Q: What does SevenNet-0 (machine-learned potential) give for Zr2AuAg (P4mm)?
A: The lowest zone-centre optic mode frequency (negative when imaginary) is 84.57 cm⁻¹.

Q: What does SevenNet-0 (machine-learned potential) give for SrCu$_3$Ag$_2$ (P6/mmm, no. 191)?
A: The lowest zone-centre optic mode frequency (negative when imaginary) is 21.95 cm⁻¹.

Task: estimate the PBEsol result for Zr4NiCu (I422).
Answer: lowest zone-centre optic mode frequency (negative when imaginary) 111.2 cm⁻¹

Q: What does MACE-MPA-0 (machine-learned potential) give for KIrS$_2$ (R$\bar{3}$m, no. 166)?
A: The lowest zone-centre optic mode frequency (negative when imaginary) is -61.62 cm⁻¹.

Task: estimate the Stillinger-Weber (force field) result for ordered ZnS$_{0.5}$Te$_{0.5}$ (R3m, no. 160) (strained +3.6% in shear between [0001] and [1$\bar{1}$00]).
Answer: lowest zone-centre optic mode frequency (negative when imaginary) 46.21 cm⁻¹

Q: What does r²SCAN give for Al3GaInSb5 (Imm2, orthorhombic)?
A: The lowest zone-centre optic mode frequency (negative when imaginary) is 41.60 cm⁻¹.

Q: What does LDA give for Ta$_2$ZnAl (I4/mmm, no. 139)?
A: The lowest zone-centre optic mode frequency (negative when imaginary) is 109.7 cm⁻¹.

Task: estimate the SevenNet-l3i5 (machine-learned potential) result for Pt2Mo-type MoNi2 (Immm).
Answer: lowest zone-centre optic mode frequency (negative when imaginary) 105.8 cm⁻¹